r²SCAN run on Y1.5Sc4.5WO12 (space group R-3), random solid solution finished: volume = 11.9 Å3/atom
r²SCAN+rVV10 with HSE06 band edges run on ZnTe (space group P63mc), interstitial Zn (remark: further charges may be stable) finished: E_ZPL (electron capture, initial charge +1) = 1.31 eV, relaxation energy for electron capture in charge state +1 = 0.15 eV, mean energy of the phonons coupled to electron capture by a center of charge +1 = 19 meV, lower-bound Huang-Rhys factor for capture of an electron by the defect with charge +1 = 7.8, classical electron capture barrier for charge state +1 = 2.25 eV, PL band maximum ħω_max for radiative capture of a CBM electron in charge state +1 = 1.16 eV
r²SCAN run on monoclinic LuCu2O4 (space group C2/c), (111) surface plane, Cu termination above O, from the bulk band edges finished: electron affinity χ = 4.59 eV
HSE run on wurtzite GaN (space group P6_3mc), As substituting for N paired with H in an interstitial position finished: ε(+1/-1) − Ev = 2.67 eV, Ec − ε(+1/-1) = 0.53 eV
r²SCAN run on tetragonal Pb4ZrTi3O12 (space group I4mm), neutral O monovacancy, site 8d at 0.25 0 0.82, O-rich finished: formation enthalpy = 5.13 eV
HSE run on 4H-SiC, B substituting for C paired with Ge substituting for Si (remark: shallow levels aren't counted) finished: most positive stable charge state = 1 e, lowest stable charge state q_min = -1 e
r²SCAN run on orthorhombic ScPdZn (space group Cmcm), (130) surface plane, Pd termination above Sc finished: specific surface energy = 1.31 J m-2
r²SCAN+rVV10 run on tetragonal YBiO2I2 (space group P4mm) finished: layer thickness d (between outermost atomic centres) = 6.06 Å, monolayer strain on release from the crystal = 0.0 %, bulk interlayer spacing = 9.22 Å, nearest atom-pair distance across the interlayer gap = 4.23 Å
DD-RSH-CAM run on RbH2PO3 (space group P21/c), Tb on Rb's site, site 4e at 0.05 0.02 0.23 (remark: further charges may be stable; 4f levels left out) finished: ε(+2/0) − Ev = 7.24 eV, Ec − ε(+2/0) = 3.96 eV
r²SCAN run on hexagonal Gd2CBr (space group P6_3/mmc), (0001) surface plane, half a plane of Br termination above Gd finished: directionally averaged tensile surface stress = 0.6 N/m
r²SCAN with HSE06 band edges run on triclinic La2Si2O7 (space group P1), La monovacancy, site 1a at 0.06 0.53 0.48 finished: E_ZPL (electron capture, initial charge -2) = 4.20 eV, relaxation energy for electron capture in charge state -2 = 1.52 eV, mean energy of the phonons coupled to electron capture by a center of charge -2 = 66 meV, lower-bound Huang-Rhys factor for capture of an electron by the defect with charge -2 = 23.1, classical electron capture barrier for charge state -2 = 1.18 eV, PL band maximum ħω_max for radiative capture of a CBM electron in charge state -2 = 2.68 eV
r²SCAN run on tetragonal Al2GeS (space group I-42d), (110) surface plane, Al2GeS termination above Al2GeS finished: specific surface energy = 0.78 J m-2